polar orthorhombic Hf0.5Zr0.5O2 (space group Pca2_1) with 3.12% of the cations replaced by Si and 3.12% by Ce (stress-free, one quasi-random Hf15Zr15SiCeO64 cell) was studied in r2SCAN+rVV10, where its volume per cation equals 33.54 Å3 and its average polar anion displacement relative to the fluorite structure equals 0.272 angstrom.

a lone Co adatom on an octahedrally coordinated (1T) ZrS2 monolayer was studied in transition-state theory on r2SCAN+rVV10 (remark: this method missed its lab check on barriers; may depend on the cell and k-mesh; assumes that the spin changes freely along the path), where its per-path rate constant for hopping in the lowest-barrier direction at 25 °C equals 0.0099 s⁻¹, its per-path rate constant for hopping in the lowest-barrier direction at 100 °C equals 9.0 s⁻¹, its per-path rate constant for hopping in the lowest-barrier direction at 250 °C equals 21000 s⁻¹ and its per-path rate constant for hopping in the lowest-barrier direction at 400 °C equals 1.6e+06 s⁻¹.

Within HSE06, Re(Si) in 4H-SiC (4H polytype, charge +2, spin 1/2, on the quasi-cubic site of Si, about C1 symmetry, nucleus: Si with 4 C at 1.86 to 1.92 Å, 3.15 Å from the atom with the most spin, mean of 2 alike) is found to have a local spin population from Voronoi analysis of 0.014 electrons, a site-projected net spin of s character (PAW sphere) of 0.003 electrons, a net p-electron spin within the atom's projector augmented-wave sphere of 0.007 electrons and an atomic d spin population ρ_d (PAW sphere) of 0.001 electrons.

Within r2SCAN on HSE06 geometries, Al(Sn)-N(O) in cassiterite (SnO2) (charge -1, spin 1/2, about C2v symmetry, nucleus: Sn with 6 O at 2.04 to 2.07 Å, 4.78 Å from the atom with the most spin) is found to have a local spin population from Voronoi analysis of -0.001 electrons.

Within PBEsol ΔSCF on r2SCAN+rVV10 geometries, a Hf atom (in C8H19HfO3; bonded to 3 O, and to 2 O of the surface) of the adsorbed product of the step O-Hf(OtBu)3* + H2O → O-Hf(OH)(OtBu)2* + tBuOH (earlier: Hf(OtBu)4 binds at O-H and loses OtBu as tBuOH) on OH-terminated m-HfO2(-111) (terminal OH: 2.3 nm⁻², bridging OH: 2.3 nm⁻²) (coverage 0.76 per nm²) (remark: its lab check passed, but had no case like this; its calibration, in a metal, may not carry over; the product may have lower forms; less sure for a transition metal in a compound) is found to have a Hf 4f7/2 core-level binding energy (CLBE, from the surface's pre-adsorption vacuum level, aligned to one measured peak) of 21.02 eV.

the ligand redistribution ScBr3(g) + SiCl(CH3)3(g) → ScBr2Cl(g) + SiBr(CH3)3(g) was studied in ωB97M-V//ωB97X-D3(BJ) (remark: not checked against measurements), where its enthalpy of reaction at 298 K equals 3.8 kJ mol⁻¹, its reaction Gibbs energy Δ_rG at 100 °C and 1 bar equals -0.4 kJ mol⁻¹, its reaction Gibbs energy Δ_rG at 200 °C and 1 bar equals -1.6 kJ mol⁻¹, its reaction Gibbs energy Δ_rG at 300 °C and 1 bar equals -2.8 kJ mol⁻¹ and its reaction Gibbs energy Δ_rG at 400 °C and 1 bar equals -4.1 kJ mol⁻¹.

polar orthorhombic (Pca21) Hf0.5Zr0.5O2 with Ba on 6.25% of the cation sites and Ta on 12.5% of the cation sites (stress-free, one quasi-random Hf13Zr13Ta4Ba2O64 cell, uniform polarization reversal with the polar and spacer layers swapping roles) was studied in HSE06 on r2SCAN+rVV10 geometries (remark: another path to the same state is lower), where its calculated E_gap (at the transition state) equals 4.86 eV.

Within r2SCAN, an O atom (bonded to 2 In and 1 Zn; 3.48 Å from the defect) at interstitial H (charge +1; as a hydroxyl; nearest metals Zn at 2.3 Å, Zn at 2.4 Å, In at 2.5 Å, In at 2.7 Å and Zn at 2.9 Å) in a-InZnO (In:Zn = 1:5) (remark: such values missed their lab check; a learned potential made the glass) is found to have a ¹⁷O NMR quadrupolar coupling parameter C_Q of 4.70 MHz and an asymmetry η_Q of the quadrupole coupling tensor of 0.50.